DFT results

formula	space group	system	method	result
ThSiO4	I41/amd	(110) surface, 12.6 Å film	PET-OMat-S (machine-learned potential)	surface energy 1.04 J/m²
Si2N2O	Cmc21	neutral Si vacancy, 30-atom cell, from the pure elements	DFT (PBEsol)	formation energy 13.23 eV